* amorphous SiO2 (4.1 OH per nm²) with Mo(NtBu)2(NMe2)2 chemisorbed at a surface O-H site as O-Mo(NtBu)2(NMe2)* after loss of one dimethylamine molecule, H2 adsorbed, 1.45 nm² supercell: transition-state theory on r2SCAN+rVV10 (remark: not checked against measurements; one patch of a glass that a learned potential made; the slab has a lower form) log10 of the attempt frequency for molecular desorption in s⁻¹ at 250 °C 12.5, log10(k_des/s⁻¹) for molecular desorption at 150 °C 12.9, log10(k_des/s⁻¹) for molecular desorption at 250 °C 12.8, log10(k_des/s⁻¹) for molecular desorption at 350 °C 12.8, log10(k_des/s⁻¹) for molecular desorption at 450 °C 12.7